First-principles data

| compound | space group | method | orbital contribution μL to the moment of the most magnetic atom in r²SCAN [μ_B] |
|---|---|---|---|
| LuCo2 | I41/amd | r2SCAN with spin-orbit coupling in second variation | 0.092 |
| Fe2PoO5 | P4/mmm | r2SCAN with spin-orbit coupling in second variation | 0.014 |
| CaMn2TeCl4 | P-3m1 | r2SCAN with spin-orbit coupling in second variation | 0.009 |
| CrWI2Cl4 | P-1 | r2SCAN with spin-orbit coupling in second variation | 0.010 |
| FeSbO4 | I4_1md | r2SCAN with spin-orbit coupling in second variation | 0.012 |
| TlBiFe2O5 | P4/mmm | r2SCAN with spin-orbit coupling in second variation | 0.018 |
| Cr3SBr7 | P3m1 | r2SCAN with spin-orbit coupling in second variation | 0.007 |
| MnPTe3 | R-3 | r2SCAN with spin-orbit coupling in second variation | 0.024 |
| ThMnGe | P4/nmm | r2SCAN with spin-orbit coupling in second variation | -0.013 |
| FeAuF4 | C2/m | r2SCAN with spin-orbit coupling in second variation | 0.013 |
| BaMgMnBi2 | I-4m2 | r2SCAN with spin-orbit coupling in second variation | 0.070 |
| MnTcI2Br4 | C2 | r2SCAN with spin-orbit coupling in second variation | 0.016 |